First-principles data

Within HSE, a germanium vacancy (V_Ge) near the interface of SiO2 with (001)-oriented Si0.5Ge0.5 biaxially strained to match silicon (4.9 Å from interface 2 on the Si0.5Ge0.5 side, at a site with 2 Ge and 2 Si nearest neighbours) (remark: one site in one model; not converged with the cell's size; this method missed its lab check) is found to have a transition level above valence band of Si0.5Ge0.5 (0/-1) of 0.17 eV, a transition level below conduction band of Si0.5Ge0.5 (0/-1) of 0.57 eV, a transition level above valence band of amorphous SiO2 (0/-1) of 4.85 eV and a transition level below conduction band of amorphous SiO2 (0/-1) of 2.62 eV.